Computed values

formula	system	functional	remark	relative energy (polar phase set to zero) [meV per 4-atom cell]
SnSiSeTe monolayer of the SnS structure type whose top side carries Si and Te and whose bottom side carries Sn and Se	in a form with no polar shift, on the polar form's lattice	r²SCAN+rVV10	not checked against measurements; the gap closes away from the polar form, so it's sensitive to the k-mesh	150.01